DFT results

According to r2SCAN, non-crystalline Si–La–Al–O–N (28.1 at.% Si, 5.6 at.% La, 3.3 at.% Al, 49.8 at.% O and 13.2 at.% N) (remark: a learned potential made the glass) has a computed gap with tail states of 3.38 eV.

According to HSE06, non-crystalline Si–Al–O (23.3 at.% Si, 12 at.% Al and 64.7 at.% O) (remark: a learned potential made the glass) has a computed gap with tail states of 5.77 eV.

At the HSE06 level, non-crystalline Si–Al–La–O–N (19.4 at.% Si, 9.3 at.% Al, 8.6 at.% La, 56.4 at.% O and 6.3 at.% N) (remark: a learned potential made the glass) shows a computed gap with tail states of 4.97 eV.

According to HSE06, non-crystalline Si–Y–Al–O (16.8 at.% Si, 12.5 at.% Y, 7.3 at.% Al and 63.4 at.% O) (remark: a learned potential made the glass) has a computed gap with tail states of 5.70 eV.

At the HSE06 level, non-crystalline Si–Ta–Y–O–N (15.6 at.% Si, 14.4 at.% Ta, 1.9 at.% Y, 64 at.% O and 4.1 at.% N) (remark: a learned potential made the glass) shows a computed gap with tail states of 4.44 eV.

At the HSE06 level, non-crystalline Al–Ta–La–Si–O (18.1 at.% Al, 7.6 at.% Ta, 7.3 at.% La, 3.3 at.% Si and 63.7 at.% O) (remark: a learned potential made the glass) shows a computed gap with tail states of 5.23 eV.

At the r2SCAN level, non-crystalline Si–La–Al–O (16.2 at.% Si, 13.6 at.% La, 7 at.% Al and 63.2 at.% O) (remark: a learned potential made the glass) shows a computed gap with tail states of 4.41 eV.

According to HSE06, amorphous Si80Ta20 oxide (remark: a learned potential made the glass) has a computed gap with tail states of 5.39 eV.

At the HSE06 level, non-crystalline Si–Ti–Al–O (28.6 at.% Si, 3 at.% Ti, 2 at.% Al and 66.3 at.% O) (remark: a learned potential made the glass) shows a computed gap with tail states of 5.08 eV.

At the HSE06 level, amorphous Si71Al29 oxide (remark: a learned potential made the glass) shows a computed gap with tail states of 5.94 eV.

At the HSE06 level, non-crystalline Si–La–O (18.8 at.% Si, 17.4 at.% La and 63.8 at.% O) (remark: a learned potential made the glass) shows a computed gap with tail states of 5.66 eV.

At the HSE06 level, non-crystalline Si–La–Ti–O (24 at.% Si, 8.7 at.% La, 2.1 at.% Ti and 65.2 at.% O) (remark: a learned potential made the glass) shows a computed gap with tail states of 5.41 eV.

At the r2SCAN level, amorphous Si49La37Al14 oxide (remark: a learned potential made the glass) shows a computed gap with tail states of 4.55 eV.